DFT results

Compound & Symmetry & System & experiment & Functional & Remark & Result \\
\hline
Bi2Ga2As3Br3 & - & 2D sheet & - & r²SCAN+rVV10 & doubtful & conduction band minimum below the vacuum level 4.8 eV \\
CoZrO3 & #161 & - & - & SevenNet-0 (machine-learned potential) & - & elastic constant C44 56.48 GPa; Poisson's ratio (Hill) 0.346; polycrystalline longitudinal elastic wave velocity vl 6.221 km/s; polycrystalline transverse sound velocity 3.019 km/s; elastic-constant Debye temperature TD 441.2 K \\
ordered Mg0.6Zn0.4O & #166 & - & - & r²SCAN+D3(BJ) & - & ΔEf -2.4 eV per atom \\
matlockite-type bismuth oxychloride & - & pressure: 6 GPa & BiOCl (P4/nmm) at ambient pressure: band gap = 3.4 eV & LDA (VWN) & - & computed bandgap 2.7 eV \\
GaAlO3 & #161 & - & - & PW91 & - & volume per atom 9 A^3/atom \\
delta-MoN & P63mc & - & MoN (phase not stated): formation enthalpy = -70 kJ/mol & r2SCAN & doubtful: it includes the strain energy of another functional's geometry & ΔEf -0.5 eV per atom \\
ordered ZnSe0.8Te0.2 & #119 & - & - & PBEsol & - & computed bandgap 1.0 eV \\
ZrMoN2 & #164 & - & - & PBEsol & - & average band velocity magnitude at EF 3.480 10⁵ m/s; G_Hill 192.6 GPa; isotropic Young's modulus in the Voigt–Reuss–Hill (VRH) scheme 477.1 GPa; elastic constant C11 478.2 GPa; elastic constant C12 180.7 GPa; elastic constant C13 186.3 GPa \\
antiperovskite Ca3PbO & - & - & - & PBE+D3 & - & G_Hill 46.57 GPa; isotropic Young's modulus in the Voigt–Reuss–Hill (VRH) scheme 108.4 GPa; elastic constant C11 108.8 GPa; elastic constant C12 26.25 GPa; elastic constant C44 50.46 GPa \\
HfSiC2 & #186 & pressure: 2.5 GPa & - & PBEsol & doubtful & average electronic part of the relative permittivity 12.91; isotropically averaged refractive index n(λ → ∞) 3.593 \\
TaTiN2 & #174 & biaxial ε∥ = -0.75%, (0001) plane & - & MACE-MPA-0 (machine-learned potential) & - & energy relative to the unstrained structure 2.105 meV per atom; avg. in-plane stress (+ = tension) -4.225 GPa \\
orthorhombic iron disulfide & - & biaxial ε∥ = -1%, (001) plane & - & PBE & - & energy relative to the unstrained structure 3.021 meV per atom; avg. in-plane stress (+ = tension) -3.480 GPa \\